crystal, space group, system, functional, remark, result
gaseous SeO2(OH), -, name: hydroxodioxoselenium, ωB97M-V//ωB97X-D3(BJ), spin-contaminated, change in the cation's energy on relaxing from the neutral's geometry -0.81 eV
reaction CNH2* → NH2* + C* on Ni/Si-terminated NiSi(010) (axes b < a < c), -, -, r2SCAN+rVV10//rev-vdW-DF2, not checked against measurements, reaction energy (each species adsorbed separately) -0.45 eV
(101) surface of α-cristobalite SiO₂ with 4.9 F/nm², -, "ligand transfer F* + Hacac → acac* + HF, which hands acac to a top Si atom (originally bonded to 3 O and 1 F), surface unit cell of 1.63 nm²", RPBE//r2SCAN+rVV10, r2SCAN+rVV10 missed its lab check on barriers; the product has a lower form, "overall barrier (largest rise from any state to a later one, desorption included) 1.58 eV"
reaction Al(acac)(CH3)* → Al(acac)* + CH3* on Mo(321), -, acac: acetylacetonate, harmonic transition-state theory on rev-vdW-DF2, this method missed its lab check on barriers, "log10 of the forward rate constant in s⁻¹ (200 °C) 10.6; log10 of the forward rate constant in s⁻¹ (300 °C) 11.0; log10 of the forward rate constant in s⁻¹ (400 °C) 11.2; log10 of the backward rate constant in s⁻¹ (300 °C, per site at unit coverages) 5.5"
gas-phase reaction WF6 + cyclo[OSiH2OSiH2] → W(OSiH2OSiH2F)F5, -, second reactant: a molecular model of a siloxane ring of two Si; surface modeled: silica, transition-state theory with Eckart tunneling on PW6B95-D3(BJ)//ωB97X-D3(BJ), "not checked against measurements; overstated, as the saddle lies below the reactants", "log10 of the rate constant in cm³ molecule⁻¹ s⁻¹ (100 °C, high-pressure limit) -13.6; log10 of the rate constant in cm³ molecule⁻¹ s⁻¹ (200 °C, high-pressure limit) -13.7; log10 of the rate constant in cm³ molecule⁻¹ s⁻¹ (300 °C, high-pressure limit) -13.8; log10 of the rate constant in cm³ molecule⁻¹ s⁻¹ (400 °C, high-pressure limit) -13.9"
wurtzite ZnO with Be on 25% of the cation sites, -, "stress-free, one quasi-random Zn36Be12O48 cell, uniform polarization reversal through the layered hexagonal structure", HSE06 on r2SCAN+rVV10 geometries, -, calculated band gap (at the transition state) 3.37 eV
Rh(111) with a single adatom, -, "reaction Rh(HCOO)2* + HCOOH(g) → Rh(HCOO)3* + 0.5 H2(g) at the added Rh atom (originally bonded to 3 Rh), surface unit cell of 1.55 nm²", r2SCAN+rVV10, not checked against measurements; a state may be metastable; its electronic state is in doubt; r2SCAN+rVV10's magnetism here may be an artefact, reaction energy of the ligand's uptake -0.88 eV
amorphous Al₂O₃ with 7.2×10¹⁴ OH/cm², -, "reaction O-[C10H23Si]* + MoCl5 → O-MoCl4* + [C10H23Si]Cl at a full inhibitor layer of (dimethylamino)dimethyl(octyl)silane (bound by SiMe2(nOct)(NMe2) + H* → SiC10H23* + C2H7N; 2.7 per nm²), less one molecule per cell,, in-plane cell area 1.11 nm², pressure of the gas 10 Pa", transition-state theory on rev-vdW-DF2//r2SCAN+rVV10, "not checked against measurements; an unconfirmed saddle; energies may be too low, as the slab itself rearranged; one patch of a glass that a learned potential made; the slab has a lower form; with estimated vibrations", log10 of the rate constant of the reaction from the adsorbed state in s⁻¹ (400 °C) 3.8
"Al-terminated A15 Mo3Al(111) with a flat, clean surface", -, 1×1 surface unit cell, DFT-r2SCAN, -, relaxation of the top interlayer spacing (negative if it contracts) 7.6 %
(111)-oriented TiN with O on every N site of the next growth layer and H attached to one of every three such O atoms, -, "O atom (in ClMoO2; bonded to Mo; accepting an H bond from O; one of 2 alike) of the adsorbed product of the step O-H* + MoO2Cl2 → O-MoO2Cl* + HCl, surface coverage 1.08 nm⁻²", r2SCAN+rVV10, an idealized termination; the product may have lower forms, bond length O-Mo 1.70 Å; hydrogen-bond length from H to its acceptor (accepted from O) 1.86 Å; height above the adsorbate-free surface's top heavy atom 2.4 Å
rhodium silicide, #198, C in an interstitial position, PBEsol + defect scattering theory, "not checked against measurements; only the initial slope, as a whole at.% may add far less; may not be converged with the cell's size", residual resistivity in the dilute limit 253 μΩ cm per at.%
Cu₂O(100) with 5.6 bridging OH/nm² (model of native copper oxide), -, "reaction [C4H9S]* + MoCl5 → Cl* + [C4H9S]MoCl4 at a full inhibitor layer of butanethiol (bound by BuSH + OH* → C4H9S* + H2O; 5.6 per nm²), less one molecule per cell,, 1.43 nm² surface unit cell", r2SCAN+rVV10, not checked against measurements, reaction energy (from the separated reactants to the separated products) 0.08 eV
Zn in place of one Si atom 2.5 Å below the Si-terminated tetragonal MoSi2(112) surface, -, -, rev-vdW-DF2, this method missed its lab check on pure metals, "substitution energy (Zn taken from solid Zn, Si returned to solid Si) 1.09 eV; segregation energy (from the like site 4.4 Å deep, negative if this site is favored) -0.09 eV"
the gas-phase reaction ReF2 → ReF + F, -, -, a collision-limit estimate on ωB97M-V//PBE0-D3(BJ), not checked against measurements; a ground state's spin is unsure, log10 of an upper bound on the high-pressure rate constant in s⁻¹ (200 °C) -41.3; log10 of an upper bound on the high-pressure rate constant in s⁻¹ (300 °C) -31.2; log10 of an upper bound on the high-pressure rate constant in s⁻¹ (400 °C) -24.1
monoclinic hafnium oxide, -, "Ru in an interstitial position, charge +3, spin 1/2, about Ci symmetry, nucleus: Hf with 7 O at 2.03 to 2.22 Å, 3.83 Å from the atom with the most spin, mean of 2 alike", DD-PBE0 on HSE06 geometries, hardly checked against measurements for such a metal; the isotropic part lacks core polarization, isotropic ¹⁷⁷Hf hyperfine coupling a 7.39 MHz; axial ¹⁷⁷Hf hyperfine coupling b (A∥ = a + 2b) 0.91 MHz
an O vacancy in amorphous In-Ga-Zn oxide (In:Ga:Zn = 2:1:2), -, mean over O sites bonded to 2 Ga + 2 Zn, DFT-r2SCAN, a learned potential made the glass; not checked against measurements, energy relative to the average O site (charge +2) 0.01 eV
"a-InGaZnO₄ (low density, 5.53 g/cc)", -, "Zn atom (bonded to 4 O; 3.42 Å from the defect) at an O vacancy (charge 0; the missing O was bonded to 2 In and 1 Zn; nearest metals In at 1.6 Å, In at 1.9 Å, Zn at 3.4 Å, Zn at 3.4 Å and Zn at 3.5 Å)", LAK on r2SCAN geometries, such values missed their lab check; a learned potential made the glass, quadrupole coupling C_Q of ⁶⁷Zn 30.0 MHz
"AlN in the flat-layer P6_3/mmc-type hexagonal structure (planarity imposed), with Ca on 8.33% and Si on 8.33% of cation sites", -, "in-plane lattice fixed to that of wurtzite (0001) at -1% biaxial strain, one Al₄₀Ca₄Si₄N₄₈ special quasirandom structure", r2SCAN+rVV10, not checked against measurements, energy relative to the wurtzite film 547.6 meV per formula unit
the reaction CH2CN* → CH2* + CN* on Al/Co-terminated CoAl(110), -, -, r2SCAN+rVV10//rev-vdW-DF2, not checked against measurements; the slab's lower magnetic state isn't used, reaction energy (each species adsorbed separately) -0.21 eV
a single Ir adatom at a close-packed step of fcc Co(100), -, -, transition-state theory on RPBE, "the same calculation in r2SCAN+rVV10 missed its lab check on barriers; the adatom is metastable, as it's lower once it enters or rearranges the surface", rate per path of hopping on the terrace (25 °C) 1.4e-05 s⁻¹; rate per path of hopping on the terrace (100 °C) 0.040 s⁻¹; rate per path of hopping on the terrace (250 °C) 350 s⁻¹; rate per path of hopping on the terrace (400 °C) 53000 s⁻¹
amorphous oxide of Ga and Zn in the atomic ratio 2:1, -, "Ga atom (bonded to 4 O; 3.12 Å from the defect) at interstitial H (charge -1; as H on metal; nearest metals Zn at 1.7 Å, Zn at 1.8 Å, Zn at 1.9 Å, Ga at 3.1 Å and Ga at 3.5 Å)", DFT-r2SCAN, such values missed their lab check; a learned potential made the glass; usually not the lowest form at this charge; includes a lasting rearrangement of the glass, quadrupole coupling C_Q of ⁷¹Ga -19.8 MHz; field-gradient asymmetry η 0.57
a-Si₃N₄ surface bearing 4.3 NH₂ groups and 4.3 NH groups per nm², -, "reaction NH2* + BuCCH → C6H9* + NH3 (BuCCH = 1-hexyne), 1.16 nm² surface unit cell", r2SCAN+rVV10, one patch of a glass that a learned potential made; the slab has a lower form, H-N distance at the transition state (a bond that the reaction forms) 1.04 Å; Si-C distance at the transition state (a bond that the reaction forms) 2.68 Å; C-H distance at the transition state (a bond that the reaction breaks) 1.97 Å; lower bound on the transition state's imaginary frequency 215 cm-1
gas-phase reaction Hf(MeCp)2(CH3)2 + SiH3NHSiH3 → Hf(N(SiH3)2)(MeCp)(CH3)2 + MeCpH, -, second reactant: a molecular model of an imide bridge; surface modeled: silicon nitride; MeCpH: 1-methylcyclopentadiene, transition-state theory with Eckart tunneling on ωB97M-V//ωB97X-D3(BJ), not checked against measurements, "log10 of the reaction probability per collision (100 °C, high-pressure limit) -25.0; log10 of the reaction probability per collision (200 °C, high-pressure limit) -21.3; log10 of the reaction probability per collision (300 °C, high-pressure limit) -18.8; log10 of the reaction probability per collision (400 °C, high-pressure limit) -17.0"
reaction Sc(acac)* → Sc* + acac* on Sc/Si-terminated ScSi(010) (axes c < a < b), -, acac: acetylacetonate, rev-vdW-DF2, the program warned about an electronic state, Sc-C distance in the transition state (breaking bond) 3.38 Å; magnitude of the transition state's imaginary frequency (rigid slab) 66 cm-1; net Bader charge on the adsorbate in the transition state -0.77 e; zero-point correction to the forward barrier -0.04 eV
4H-silicon carbide, #186, "B in an interstitial position, 4H polytype, charge +2, spin 1/2, about C3v symmetry, nucleus: C with 1 B at 1.67 Å and 4 Si at 1.94 to 2.02 Å, 1.67 Å from the atom with the most spin, mean of 3 alike", PBEsol on HSE06 geometries, -, isotropic ¹³C hyperfine coupling a 3.05 MHz; axial ¹³C hyperfine coupling b (A∥ = a + 2b) 4.41 MHz; net spin on the atom (in its Voronoi cell) 0.050 electrons
rock salt AlN with Gd on 25% of the cation sites, -, "stress-free, one quasi-random Al36Gd12N48 cell", DFT-PBEsol, the same calculation in HSE06 missed its lab check; 4f levels left out, calculated band gap (counting any defect levels) 1.70 eV
single O adsorbate per surface cell on the (110) surface of CsCl-type ScAl, -, in-plane cell area 128 Å², DFT-r2SCAN, not checked against measurements; the bare face reconstructs in this cell, fraction of reflected electrons that keep their in-plane wavevector 0.82; fraction of electrons reflected into another band 0.08
"CoSi₂(111) (bare, Si-Co-Si termination)", -, "Si atom (bonded to 2 H, and to Co and Si of the surface) of intact adsorbed SiH2, surface coverage 0.91 nm⁻²", r2SCAN ΔSCF on r2SCAN+rVV10 geometries, not checked against measurements, "core-level Si 2p3/2 binding-energy shift (relative to Si bonded to 2 H in gaseous SiH2, after adding the adsorbate-free surface's work function) -3.75 eV; initial-state part of the Si 2p3/2 shift (relative to Si bonded to 2 H in gaseous SiH2, after adding the adsorbate-free surface's work function) 0.49 eV; final-state (screening) part of the Si 2p3/2 shift (relative to Si bonded to 2 H in gaseous SiH2, after adding the adsorbate-free surface's work function) -4.24 eV"
gaseous Ta(NtBu), -, name: (tert-butylimido)tantalum, CCSD(T)//ωB97X-D3(BJ), not checked against measurements, vertical ionization energy 6.92 eV
RuAl(110) bearing 4.0 Cl per nm² on the terrace, -, "etch step *AlCl + *Cl → AlCl2(g) (the Al is an adatom, and takes Cl from the terrace), surface unit cell of 1.00 nm²", rev-vdW-DF2//r2SCAN+rVV10, not checked against measurements; its electronic state is in doubt; r2SCAN+rVV10's magnetism here may be an artefact, activation barrier 0.32 eV; reverse barrier (from the adsorbed products) 0.14 eV
bare tungsten(110), -, "tetrakis(tert-butoxo)hafnium adsorbed on a full inhibitor layer of pyridine (bound by pyridine → C5H4N* + ½ H2; 4.7 per nm²), less one molecule per cell,, 1.48 nm² surface unit cell", rev-vdW-DF2//r2SCAN+rVV10, not checked against measurements, molecular adsorption energy (negative if bound) -1.14 eV
cyclo[C(CH₂CH₃)(SiH)CHCHCHCH]* → EtCp* + SiH* on Si-terminated NiSi₂(111), -, -, harmonic transition-state theory on optB88-vdW//rev-vdW-DF2, "the same calculation in rev-vdW-DF2 missed its lab check on barriers; no saddle, as the path falls straight to the products", "log10 of the forward rate constant in s⁻¹ (200 °C) 8.9; log10 of the forward rate constant in s⁻¹ (300 °C) 9.8; log10 of the forward rate constant in s⁻¹ (400 °C) 10.4; log10 of the backward rate constant in s⁻¹ (300 °C, per site at unit coverages) 8.7"